DFT results

We ran DD-PBE0 on orthorhombic NaLaHf2O6 (Imm2) and found that its calculated widest DOS gap near the Fermi level EF is 6.302 eV and its calculated gap between the highest occupied and lowest unoccupied levels is 6.302 eV.